{"compound": "orthorhombic Fe5Ir3", "space_group": "Cmmm", "method": "r2SCAN+rVV10", "work of adhesion to Al(001) (r2SCAN+rVV10) [J/m^2]": 4.23, "wetting ratio W_ad/2γ with Al(001) (r²SCAN+rVV10)": 1.725}
{"compound": "L12 Zr3Al", "method": "r2SCAN+rVV10", "work of adhesion to Al(001) (r2SCAN+rVV10) [J/m^2]": 3.30, "wetting ratio W_ad/2γ with Al(001) (r²SCAN+rVV10)": 1.348}